Simulation summary

[HSE06 ΔSCF on r2SCAN+rVV10 geometries] fluorinated monoclinic HfO2(001), with 7.6 bridging F per nm², F atom (in F3Si; bonded to Si; one of 2 alike) of reacted SiF4 (split into F3Si (on Hf and O) and F (on Hf)), coverage 0.95 per nm² (remark: its lab check passed, but had no case like this; one of several forms of this termination; the surface is metastable, as it has a lower form; other products may be lower): binding energy E_b of the fluorine 1s level with respect to the vacuum level of the surface without adsorbates (calibrated to one measured line) = 693.26 eV